| formula | system | theory | remark | IR band intensity per simulation cell (sum over both field directions parallel to the surface) [km/mol] |
|---|---|---|---|---|
| OH-terminated amorphous SiO2 (4.1 OH nm⁻²) | band of the antisymmetric C-H stretch of CH3 bonded to O (2 modes per cell) at the reacting site after the step O-H* + SiMe3(OMe) → O-SiMe2(OMe)* + CH4, 1.5 nm² cell | DFT-PBEsol | not checked against measurements; one small patch, and a learned potential made the glass; the product may have lower forms; rough, from few k-points | 8.4 |